DFT results

When the Mg$_{Cu}$ defect in calcium copper oxide CaCu$_2$O$_3$ in Pmmn (substitution level 1/16) is calculated with WC (remark: doubtful: it includes the strain energy of another functional's geometry), the substitution energy E$_{sub}$ is -3.9 eV.

We ran DFT (r2SCAN) on the As$_{Pd}$ defect in palladium diselenide (PdSe$_2$) in Pa$\bar{3}$ (substitution level 1/8) and found that its substitution energy E$_{sub}$ is 1.5 eV.

We ran MS1 on the Fe$_{Co}$ defect in Co-Al compound CoAl$_5$ in I4/mcm (substitution level 1/4) (remark: doubtful: it includes the strain energy of another functional's geometry) and found that its substitution energy E$_{sub}$ is 0.7 eV.

We ran PET-OMat-S (machine-learned potential) on the Mn$_{Ir}$ defect (8-fold site) in Hf-Ir-Cu compound Hf$_4$Ir$_3$Cu in I4/mmm (substitution level 1/12) and found that its substitution energy E$_{sub}$ is 1.7 eV.

When Mg substituting for Ga in In2GaP2As in I-4m2 (1 in 5) is calculated with DFT (r2SCAN), the substitution energy E$_{sub}$ is 0.2 eV.

When the Bi$_{Te}$ defect (site 3 of 6) in magnesium mercury telluride MgHg$_2$Te$_3$ in P3m1 (substitution level 1/18) is calculated with r2SCAN+D3(BJ), the substitution energy E$_{sub}$ is 1.6 eV.

When a silver dopant on a copper site in hexagonal CaNi₃CuB in P6/mmm (1 out of 6) is calculated with DFT (r2SCAN), the substitution energy E$_{sub}$ is 0.3 eV.

We ran DFT (PBEsol) on the Ga$_{Zn}$ defect in Y-Rh-Zn compound Y$_6$RhZn in C2/m (substitution level 1/4) and found that its substitution energy E$_{sub}$ is -0.4 eV.